{"compound": "free-standing (001) slab of tetragonal (P42/nmc) HfO2 with 4 cation layers", "system": "indices defined for lattice constants 3.6, 3.6, 5.2 Å, nothing adsorbed", "method": "r2SCAN+rVV10", "remark": "not checked against measurements; it may have no barrier to the lower form; only metastable", "cation layer 1–2 spacing (surface layer = 1, avg. of both sides) [Å]": 2.628, "cation layer 2–3 spacing (surface layer = 1, avg. of both sides) [Å]": 2.618}